DFT results

When the gas-phase ligand exchange via proton transfer VCl$_{4}$ + (CH$_{3}$)$_{3}$CNH$_{2}$ → V((CH$_{3}$)$_{3}$CNH)Cl$_{3}$ + HCl is calculated with ωB97X-D3(BJ), the V-N distance (new bond in the first product) is 1.77 Å, the V-N Mayer bond order (new bond in the first product) is 1.34, the Hirshfeld charge on the V in the first product is 0.36 e, the H-Cl distance (new bond in the second product) is 1.28 Å and the H-Cl Mayer bond order (new bond in the second product) is 0.99.